Computed values

Crystal  Space group  Case  Theory  Calculated band gap Eg [eV]  measured
Pd8Li  #139  -  PBEsol  0.00  -
In3BN2Sb2  #6  -  sX-LDA  0.00  -
Sn3SSe2Te3  #156  using the Pt3SSe2Te3 cell parameters  HSEsol  0.00  -
Sc2Se3  #70  (001)-plane biaxial strain: +1%  HSEsol  1.40  unstrained Sc2Se3 (Fddd): band gap = 2.13 eV
RbPbCl3  #148  -  DD-r²SCANH  6.16  -
In2AlSe4  #121  -  r2SCAN  0.00  -
CoFe7  #225  -  HISS  0.00  -
Ge3Si2C  #156  -3% [0001] uniaxial strain  HSE06  0.00  -
Sc2S3  #70  -  HSE06  2.00  band gap = 2.8 eV
Ta5Mn3  #123  +1.5% [001] uniaxial strain  TM  0.00  -
OsCl4  #65  -  r²SCAN+rVV10  1.04  -
La2MnPt3As4  #115  ↑↓↑↓ spin stacking of (100) planes  PBEsol  0.00  -
MgWCo4Ga2  #123  -  LAK  0.00  -
CuZnInO3  #156  -  r²SCAN+D3(BJ)  0.00  -
XeF3  P21/c  -  DD-RSH-CAM  8.02  -
Hf2SeS  #164  -  vdW-DF-cx  0.00  -
Mg4ZrAg5  #123  (110)-plane biaxial strain: +0.5%  LDA  0.00  -
BaMn2O8  #164  -  HSE06+D3(BJ)  2.92  -
CrRu2MgZn  #59  (100)-plane biaxial strain: +1.5%  HSE06  0.00  -
SrMg2Ag4  #139  +2% [110] uniaxial strain  HSE06  0.00  -
Zr4N2SbS  P-6m2  -  HSE06  0.00  -
Nb2Ni  #65  Amm2 site ordering  r²SCAN+rVV10  0.00  -
CuBiO2  #11  (001)-plane biaxial strain: -1.5%  LDA  0.83  -
Sr2RhPtSi2  P-4m2  on the lattice of Sr2RhCoSi2  vdW-DF3-opt2  0.00  -